First-principles data

formula & symmetry & system & method & remark & result & expt. \\
\hline
C$_{6}$H$_{8}$N$_{10}$O$_{10}$ & P$\bar{1}$, #2 & under 6 GPa & r²SCAN+D3(BJ) & doubtful & electron band mass 4.78 mₑ & - \\
Zr$_{6}$N & P$\bar{3}$1m, #162 & - & LDA & doubtful: it includes the strain energy of another functional's geometry & formation energy -0.66 eV atom⁻¹ & - \\
YPt$_{2}$B$_{2}$C & I4/mmm, #139 & uniaxial strain ε = +1% along [001] & HSE06 & - & calculated bandgap energy 0.00 eV & unstrained YPt2B2C (LuNi2B2C type, I4/mmm): band gap = 0 eV (a metal, no gap) \\
Co$_{4}$NiCu$_{5}$ & Cm, #8 & - & EAM (force field) & - & bulk modulus 136 GPa & - \\
Cs3Au2I & P4/mmm & - & vdW-DF2 & - & formation energy -1.13 eV atom⁻¹ & - \\
NbWSe$_{4}$ & Cm, #8 & - & GFN1-xTB (tight binding) & - & bulk modulus 66 GPa & - \\
CaIrIn & Pnma, #62 & - & r2SCAN & - & mass density 8.806 g/cm³; mean nearest-neighbour distance 2.828 angstrom; lattice parameter a 7.258 angstrom; cell length b 4.400 angstrom; lattice parameter c 8.197 angstrom; average distance from the Ir site to its 9 nearest neighbors 2.944 angstrom & - \\
YbCd$_{2}$P$_{2}$ & P$\bar{3}$m1, #164 & - & mBEEF & - & cell volume per atom 22.0 Å³/atom & - \\
Cu$_{7}$PtIn & Imm2, #44 & - & r2SCAN & - & formation energy -0.07 eV atom⁻¹ & - \\
C$_{4}$H$_{8}$N$_{10}$O$_{8}$ & P$\bar{1}$, #2 & +0.8% (010) biaxial strain & r²SCAN+D3(BJ) & - & calculated bandgap energy 2.84 eV & - \\
Sr$_{2}$AgCuS$_{2}$F$_{2}$ & P$\bar{4}$m2, #115 & - & HSE06 & - & calculated lowest direct band-gap energy E$_{dir}$ 2.483 eV; median ħω of optical transitions 7.363 eV & - \\
BaTiV$_{2}$O$_{8}$ & P$\bar{3}$m1, #164 & - & PBEsol & - & G$_{H}$ 33.58 GPa; E$_{Hill}$ 87.83 GPa; c$_{11}$ 149.7 GPa; c$_{12}$ 76.71 GPa; c$_{13}$ 39.63 GPa & - \\